Computed values

HSE run on CaS2O3·6H2O in P-1, #2 finished: calculated direct gap Eg^dir = 5.79 eV, calculated band gap including spin-orbit coupling = 5.76 eV
r2SCAN+rVV10 run on CuN4S4Cl2 in Pnma, #62 finished: calculated direct gap Eg^dir = 1.10 eV
HSE run on CsLiThTe3 in Cmcm, #63 finished: calculated direct gap Eg^dir = 2.36 eV, calculated band gap including spin-orbit coupling = 2.05 eV, calculated min. direct gap (incl. SOC) = 2.17 eV
HSE run on Rb3Ho2ErO6 in C2/m, #12 (remark: 4f levels left out) finished: calculated direct gap Eg^dir = 5.21 eV
HSE run on Ba2CePtO6 in Fm-3m, #225 finished: calculated direct gap Eg^dir = 3.23 eV, calculated band gap including spin-orbit coupling = 2.97 eV, calculated min. direct gap (incl. SOC) = 2.99 eV
r2SCAN+U run on In2NpCl6 in P42/mnm finished: calculated direct gap Eg^dir = 1.20 eV, calculated band gap including spin-orbit coupling = 1.16 eV
r²SCAN run on NaLiScF5 in C2/c, #15 finished: calculated direct gap Eg^dir = 7.46 eV
r2SCAN+rVV10 run on C2H7B7ClIP2 in P21/c, #14 finished: calculated direct gap Eg^dir = 3.62 eV, calculated band gap including spin-orbit coupling = 3.51 eV
HSE run on C12H12I3N2Sb in P-1, #2 finished: calculated direct gap Eg^dir = 2.92 eV, calculated band gap including spin-orbit coupling = 2.79 eV, calculated min. direct gap (incl. SOC) = 2.79 eV
HSE run on Fr2LiSbBr6 in Fm-3m, #225 finished: calculated direct gap Eg^dir = 3.46 eV, calculated band gap including spin-orbit coupling = 2.92 eV, calculated min. direct gap (incl. SOC) = 3.36 eV
HSE run on C10H15Cl2N3Zn in P-1, #2 finished: calculated direct gap Eg^dir = 3.73 eV, calculated band gap including spin-orbit coupling = 3.71 eV
r2SCAN+rVV10 run on SeS in C2, #5 finished: calculated direct gap Eg^dir = 1.82 eV